DFT results

We ran HSE06 on ordered In0.5Al0.5As0.5Sb0.25P0.25 (Pm, No. 6) (+2% (100) biaxial strain) and found that its calculated direct band gap is 0.995 eV.

We ran r2SCAN+D3(BJ) on Cu4SnAs4 (P-43m, No. 215) and found that its average DOS within approximately ±0.2 eV of the Fermi level is 0.474 states/eV per atom.

When a two-dimensional structure of germanium monoselenide (GeSe) is calculated with PBE, the average in-plane Young's modulus of the sheet is 31.47 N/m.

We ran PBEsol on AgTlS (Pnma) and found that its bulk modulus B_0 is 34 GPa.

When BaPbTi2O6 (Amm2, No. 38) is calculated with SevenNet-l3i5 (machine-learned potential) (remark: doubtful: it relaxed to a cell whose proportions differ from the given one's by over 8%), the mean atomic volume is 14.1 Å³ per atom.

We ran PET-MAD-S 1.6 (machine-learned potential) on a two-dimensional structure of TaSnS3Se (ε_biax = -1% in plane) and found that its ΔE vs. the undeformed cell is 1.836 meV/atom and its average in-plane stress σ_2D (+ tensile, − compressive) is -0.753 N/m.

When SrGeMoO6 (P312, No. 149) (-0.75% (11-20) biaxial strain) is calculated with PBE (remark: doubtful), the hole effective mass (harmonic mean over directions) is 2.580 m0.

When lithium hydrogen sulfide (LiHS) (Pmc21, No. 26) ([010] axis strained uniaxially by -3%) is calculated with HSE06@PBE, the calculated band gap is 4.60 eV.

When Ti2MoN3 (Immm, No. 71) is calculated with PBE, the average DOS within approximately ±0.2 eV of the Fermi level is 0.474 states/eV per atom.

When ordered Ba0.5Sr0.5TiO3 (Pm, No. 6) is calculated with RPBE, the mean atomic volume is 13.5 Å³ per atom.

We ran r2SCAN on low-temperature germanium(IV) sulfide (Fdd2, No. 43) (remark: doubtful: it includes the strain energy of another functional's geometry) and found that its E − E(P42/nmc) is -39.69 meV/atom.

We ran GW (G0W0 from PBE) on zinc-blende InP (F-43m) (-0.5% biaxial strain in the (001) plane) and found that its calculated band gap is 0.92 eV. When unstrained InP (F-43m) is measured, the band gap is 1.34 eV (298 K).

We ran PBE on YAl2GaN4 (Cmmm, No. 65) (cell parameters taken from YScAl2N4) and found that its calculated direct band gap is 1.590 eV.

When Ni2Ge (P63/mmc) (at 10 GPa) is calculated with LDA, the mean atomic volume is 10.6 Å³ per atom.

We ran r2SCAN on osmium diselenide (OsSe2) (Pnnm, No. 58) and found that its calculated band gap is 0.52 eV.

We ran PBE+D3(BJ) on 1T-titanium diselenide (-1% (0001) biaxial strain) (remark: without LO-TO splitting) and found that its highest-frequency Γ mode without LO–TO splitting is 319 cm^-1.

We ran LDA on a sheet of SbOBr and found that its calculated band gap is 1.72 eV.

We ran HSE06 on TeMoO6 (P21/m, No. 11) and found that its calculated band gap is 0.00 eV.

We ran PBE on a two-dimensional structure of NbOBrI (ε_biax = -1.5% in plane) (remark: doubtful) and found that its average nearest-neighbour interatomic distance is 2.296 Å, its minimum first-shell distance around O is 1.849 Å and its distance from oxygen to the furthest atom in its first coordination sphere is 2.026 Å.

When potassium trisulfide (K2S3) (Cmc21, No. 36) is calculated with GLLB-SC, the hole effective mass (harmonic mean over directions) is 2.844 m0.

When Mn3Fe3Ga2 (Amm2, No. 38) (-1.5% (010) biaxial strain) is calculated with SevenNet-0 (machine-learned potential), the ΔE vs. the undeformed cell is 2.862 meV/atom and the average in-plane stress (tensile positive) is -2.410 GPa.

We ran PBEsol on a two-dimensional structure of ZrPtS2Se2 and found that its electron band mass is 0.41 m0.

We ran r2SCAN on zinc-blende Si0.5Ge0.5 and found that its Voigt-Reuss-Hill Poisson ratio ν_VRH is 0.204, its Vickers hardness H_V from an empirical formula is 9.542 GPa, its longitudinal wave velocity of the polycrystalline aggregate is 6.598 km s⁻¹, its transverse elastic wave velocity in the polycrystal is 4.022 km s⁻¹ and its Debye characteristic temperature from elastic data is 476.3 K.

When ordered SrHf0.5Zr0.5O3 (I4/m, No. 87) (+0.8% (001) biaxial strain) is calculated with MACE-MPA-0 (machine-learned potential), the ΔE vs. the undeformed cell is 1.558 meV/atom and the average in-plane stress (tensile positive) is 2.180 GPa.